Relaxed structures from a DFT study of the reaction CO2* → CO* + O* on Ir(211) precovered with 5.5 O per nm²

They can include metastable forms and reference structures, such as a clean host or a free molecule. Learned potentials proposed many of the starting structures, and made any amorphous part.

A slab (Ir72O6), relaxed in rev-vdW-DF2 with the first 36 atoms held:
78
Lattice="10.5678 0 0 -2.1136 10.3543 0 0 0 25" pbc="T T F"
Ir 9.511 0.863 6
Ir 7.397 2.589 6
Ir 5.284 4.314 6
Ir 3.17 6.04 6
Ir 1.057 7.766 6
Ir -1.057 9.492 6
Ir 3.523 0 6.788
Ir 1.409 1.726 6.788
Ir -0.705 3.451 6.788
Ir 7.75 5.177 6.788
Ir 5.636 6.903 6.788
Ir 3.523 8.629 6.788
Ir 5.988 0.863 7.575
Ir 3.875 2.589 7.575
Ir 1.761 4.314 7.575
Ir -0.352 6.04 7.575
Ir 8.102 7.766 7.575
Ir 5.988 9.492 7.575
Ir 0 0 8.363
Ir 8.454 1.726 8.363
Ir 6.341 3.451 8.363
Ir 4.227 5.177 8.363
Ir 2.114 6.903 8.363
Ir 0 8.629 8.363
Ir 2.466 0.863 9.151
Ir 0.352 2.589 9.151
Ir 8.806 4.314 9.151
Ir 6.693 6.04 9.151
Ir 4.579 7.766 9.151
Ir 2.466 9.492 9.151
Ir 7.045 0 9.938
Ir 4.932 1.726 9.938
Ir 2.818 3.451 9.938
Ir 0.705 5.177 9.938
Ir -1.409 6.903 9.938
Ir 7.045 8.629 9.938
Ir 9.499 0.845 10.702
Ir 7.388 2.578 10.714
Ir 5.276 4.3 10.706
Ir 3.154 6.025 10.701
Ir 1.032 7.746 10.712
Ir -1.067 9.473 10.729
Ir 1.404 10.347 11.434
Ir 1.412 1.712 11.464
Ir 9.848 3.433 11.468
Ir 7.723 5.168 11.491
Ir 5.625 6.883 11.478
Ir 3.508 8.606 11.498
Ir 5.98 0.88 12.279
Ir 3.86 2.58 12.293
Ir 1.777 4.318 12.277
Ir -0.341 6.066 12.308
Ir 8.11 7.775 12.252
Ir 6.001 9.513 12.278
Ir 10.527 0.022 13.142
Ir 8.47 1.728 13.105
Ir 6.353 3.457 13.111
Ir 4.2 5.165 13.071
Ir 2.144 6.889 13.08
Ir 0 8.627 13.176
Ir 2.432 0.848 13.801
Ir 0.348 2.548 13.761
Ir 8.815 4.347 13.779
Ir 4.572 7.809 13.846
Ir 2.46 9.459 13.804
Ir 6.641 5.977 13.851
Ir 7.031 0.009 14.587
Ir 0.631 5.131 14.581
Ir -1.35 6.776 14.63
Ir 6.97 8.739 14.606
Ir 4.955 1.851 14.664
Ir 2.865 3.423 14.657
O 0.725 9.533 14.904
O 5.759 7.066 15.317
O 8.416 8.069 15.722
O 6.306 1.081 15.929
O 1.856 4.625 15.899
O 4.011 2.784 16.074
